First-principles data

[PBEsol on HSE06 geometries] h-BN [P63/mmc, #194], Be–C defect pair (Be_B–C_N), at the measured lattice, charge 0, spin 1, about C2v symmetry, nucleus: B with 3 N at 1.42 to 1.47 Å, 4.02 Å from the atom with the most spin, mean of 2 alike (remark: the ground state is unsure): isotropic component of the boron-11 hyperfine interaction = 3.87 MHz, b(¹¹B) (A∥ = a + 2b) = 1.09 MHz, ¹¹B nuclear quadrupole coupling eQV_zz/h = 3.39 MHz, integrated spin magnetization in the atom's Voronoi volume = 0.011 electrons